| Crystal | Symmetry | System | Theory | Result |
|---|---|---|---|---|
| TaW2C3 | P-6m2 | (11-20) surface, 7.3 Å film | PBEsol | nearest-neighbor distance averaged over all atoms 2.108 Å; height difference between the highest and lowest nuclei in the film 5.829 Å; closest atom–atom distance 2.018 Å |
| B2 ScAg | Pm-3m | (110)-oriented surface, film thickness 9.7 Å | PBE | nearest-neighbor distance averaged over all atoms 2.887 Å; height difference between the highest and lowest nuclei in the film 7.248 Å; closest atom–atom distance 2.865 Å |
| WMo | Cmmm | (010) surface, 11.1 Å film | PBEsol | nearest-neighbor distance averaged over all atoms 2.663 Å; height difference between the highest and lowest nuclei in the film 8.743 Å; closest atom–atom distance 2.645 Å |
| rhombohedral InGaNSb | R3m | (11-20)-oriented surface, film thickness 3.9 Å | PBEsol | nearest-neighbor distance averaged over all atoms 2.093 Å; height difference between the highest and lowest nuclei in the film 3.156 Å; closest atom–atom distance 1.853 Å |
| rhombohedral HfNi3 | R-3m | (0001)-oriented surface, film thickness 12.7 Å | r2SCAN | nearest-neighbor distance averaged over all atoms 2.527 Å; height difference between the highest and lowest nuclei in the film 10.62 Å; closest atom–atom distance 2.435 Å |
| elemental silver | - | (111) film, ≈7 Å thick, Ag → Co substitution at the outermost Ag sites | PBE | nearest-neighbor distance averaged over all atoms 2.714 Å; vertical distance between the top and bottom atoms 4.245 Å; nearest-neighbour distance from a substitution site to the rest of the slab 2.714 Å |
| Cu3Al | P21/m | (010) surface, 6.7 Å film | PBEsol | nearest-neighbor distance averaged over all atoms 2.446 Å; height difference between the highest and lowest nuclei in the film 5.604 Å; closest atom–atom distance 2.408 Å |
| ZrNiSi2 | Pmn21 | (100) surface, 7.7 Å film | PBEsol | nearest-neighbor distance averaged over all atoms 2.408 Å; height difference between the highest and lowest nuclei in the film 6.028 Å; closest atom–atom distance 2.279 Å |
| monoclinic WMoSe4 | C2/m | sheet, 2 layers thick | PBE+D3(BJ) | nearest-neighbor distance averaged over all atoms 2.533 Å; vertical distance between the top and bottom atoms 9.760 Å; average layer spacing d_avg 6.397 Å |
| rhombohedral Mg3ZnO4 | R-3m | (11-20)-oriented surface, film thickness 7.6 Å | PBE | nearest-neighbor distance averaged over all atoms 2.051 Å; height difference between the highest and lowest nuclei in the film 5.993 Å; closest atom–atom distance 1.991 Å |
| rhombohedral yttrium orthoaluminate | R-3c | (11-20)-oriented surface, film thickness 10.6 Å | r2SCAN | nearest-neighbor distance averaged over all atoms 1.932 Å; height difference between the highest and lowest nuclei in the film 9.780 Å; closest atom–atom distance 1.810 Å |
| monoclinic Ti2Ni2GeSi | P2_1/m | (010)-oriented surface, film thickness 5.5 Å | r2SCAN | nearest-neighbor distance averaged over all atoms 2.379 Å; height difference between the highest and lowest nuclei in the film 4.107 Å; closest atom–atom distance 2.253 Å |
| rhombohedral germanium monoselenide | - | sheet, 3 layers thick | rev-vdW-DF2 | nearest-neighbor distance averaged over all atoms 2.585 Å; vertical distance between the top and bottom atoms 9.320 Å; average layer spacing d_avg 3.957 Å |
| cubic titanium | Fm-3m | (001)-oriented surface, film thickness 6.2 Å | PBE | nearest-neighbor distance averaged over all atoms 2.799 Å; height difference between the highest and lowest nuclei in the film 3.806 Å; closest atom–atom distance 2.799 Å |
| rhombohedral MgCdZn3S5 | R3m | (11-20)-oriented surface, film thickness 3.8 Å | LDA | nearest-neighbor distance averaged over all atoms 2.250 Å; height difference between the highest and lowest nuclei in the film 2.669 Å; closest atom–atom distance 2.202 Å |
| Bh CoPt | P-6m2 | (11-20)-oriented surface, film thickness 8.0 Å | PBEsol | nearest-neighbor distance averaged over all atoms 2.465 Å; height difference between the highest and lowest nuclei in the film 6.721 Å; closest atom–atom distance 2.385 Å |
| SnCuO2 | P4mm | sheet, 1 layer | PBE+D3(BJ) | nearest-neighbor distance averaged over all atoms 2.024 Å; vertical distance between the top and bottom atoms 1.560 Å; length of lattice vector a 3.825 Å |
| lead sulphide | - | (001) film, ≈15 Å thick, Pb → Sn substitution at the outermost Pb sites | LDA | nearest-neighbor distance averaged over all atoms 2.740 Å; vertical distance between the top and bottom atoms 11.41 Å; nearest-neighbour distance from a substitution site to the rest of the slab 2.658 Å |
| Zr2Sn2S4Te3Se | - | sheet | PBEsol | nearest-neighbor distance averaged over all atoms 2.635 Å; vertical distance between the top and bottom atoms 3.322 Å; length of lattice vector a 7.447 Å; lattice parameter b 13.48 Å; average distance from Se to its 3 nearest neighbors 2.728 Å; average distance from Te to its 3 nearest neighbors 2.939 Å |
| YTaSe6 | Pm | sheet, 2 layers | PBE+D3(BJ) | nearest-neighbor distance averaged over all atoms 2.599 Å; vertical distance between the top and bottom atoms 16.38 Å; average layer spacing d_avg 9.581 Å |
| tetragonal ScMo2Ga4 | I4/mmm | (101)-oriented surface, film thickness 12.3 Å | PBEsol | nearest-neighbor distance averaged over all atoms 2.599 Å; height difference between the highest and lowest nuclei in the film 10.88 Å; closest atom–atom distance 2.450 Å |
| orthorhombic Hf3WO8 | Cmmm | (010)-oriented surface, film thickness 3.5 Å | PBE | nearest-neighbor distance averaged over all atoms 2.003 Å; height difference between the highest and lowest nuclei in the film 2.493 Å; closest atom–atom distance 1.908 Å |
| orthorhombic mercuric sulfate | Pmn2_1 | (100)-oriented surface, film thickness 16.4 Å | PBEsol | nearest-neighbor distance averaged over all atoms 1.612 Å; height difference between the highest and lowest nuclei in the film 15.43 Å; closest atom–atom distance 1.476 Å |
| hexagonal CoPd | P-6m2 | (11-20)-oriented surface, film thickness 8.0 Å | PBEsol | nearest-neighbor distance averaged over all atoms 2.422 Å; height difference between the highest and lowest nuclei in the film 6.854 Å; closest atom–atom distance 2.310 Å |
| triclinic copper metavanadate | - | (100)-oriented surface, film thickness 10.0 Å | LDA | nearest-neighbor distance averaged over all atoms 1.718 Å; height difference between the highest and lowest nuclei in the film 8.802 Å; closest atom–atom distance 1.652 Å |
| NiCu2Al3 | P-3m1 | (10-10) surface, 7.1 Å film | PBEsol | nearest-neighbor distance averaged over all atoms 2.462 Å; height difference between the highest and lowest nuclei in the film 5.688 Å; closest atom–atom distance 2.426 Å |
| zinc-blende gallium(III) nitride | - | (110)-oriented surface, film thickness 11.0 Å | LDA | nearest-neighbor distance averaged over all atoms 1.896 Å; height difference between the highest and lowest nuclei in the film 9.506 Å; closest atom–atom distance 1.826 Å |
| hexagonal PdCo2 | P6_3/mmc | (10-10)-oriented surface, film thickness 14.5 Å | PBE | nearest-neighbor distance averaged over all atoms 2.437 Å; height difference between the highest and lowest nuclei in the film 13.40 Å; closest atom–atom distance 2.365 Å |
| copper | - | (0001) film, ≈13 Å thick, Cu → Ir substitution at the outermost Cu sites | PBE | nearest-neighbor distance averaged over all atoms 2.572 Å; vertical distance between the top and bottom atoms 10.74 Å; nearest-neighbour distance from a substitution site to the rest of the slab 2.668 Å |
| cubic KIn3 | Fm-3m | (110)-oriented surface, film thickness 8.0 Å | PBEsol | nearest-neighbor distance averaged over all atoms 3.227 Å; height difference between the highest and lowest nuclei in the film 7.147 Å; closest atom–atom distance 3.118 Å |
| orthorhombic CuTiGe | Cmcm | (100)-oriented surface, film thickness 3.8 Å | PBE | nearest-neighbor distance averaged over all atoms 2.556 Å; height difference between the highest and lowest nuclei in the film 2.240 Å; closest atom–atom distance 2.555 Å |
| rhombohedral Zr2Pt2GeSi | R3m | (11-20)-oriented surface, film thickness 6.5 Å | PBE | nearest-neighbor distance averaged over all atoms 2.574 Å; height difference between the highest and lowest nuclei in the film 4.557 Å; closest atom–atom distance 2.470 Å |